Calculated properties

According to r2SCAN+rVV10, initially bare GaAs(110), after adsorbing 3.0 F per nm² (1.35 nm² cell) (remark: a rebuilt layer, which a real surface needn't reach) has a mean Bader charge before the modification, lifted surface Ga bonded to 2 F of the added atoms of 0.68 e, a mean Bader charge after the modification, lifted surface Ga bonded to 2 F of the added atoms of 1.36 e, an average length of the intact Ga–As back bonds before surface modification (lifted surface Ga bonded to 2 added F) of 2.417 angstrom and a mean d(Ga–As) of intact back bonds after modification (lifted surface Ga bearing 2 added F) of 2.476 angstrom. At the r2SCAN+rVV10 level, initially bare CoSi2(111), ending in a Si-Co-Si trilayer, after adsorbing 24.6 O per nm² (1.10 nm² cell) (remark: a rebuilt layer, which a real surface needn't reach; the slab may be too thin) shows a mean Bader charge before the modification, lifted surface Si bonded to 4 O of the added atoms of 0.49 e and a mean Bader charge after the modification, lifted surface Si bonded to 4 O of the added atoms of 3.35 e.